{"formula": "orthorhombic SiN", "sg": "Cmc2_1", "xc": "r²SCAN, with polar phonons by Feynman's polaron", "large-polaron mass m_pol (electrons) [mₑ]": 0.760, "hole large-polaron effective mass [mₑ]": 0.711}
{"formula": "trigonal BiScO2S", "sg": "P3m1", "xc": "HSE", "calculated minimum direct band gap [eV]": 3.51}
{"formula": "hexagonal NiGa", "sg": "P6/mmm", "xc": "r²SCAN+rVV10", "net magnetization [μ_B/atom]": 0.00}
{"formula": "orthorhombic BaSrPdO3", "sg": "Imm2", "xc": "r²SCAN", "average volume per atom [Å3/atom]": 16.3}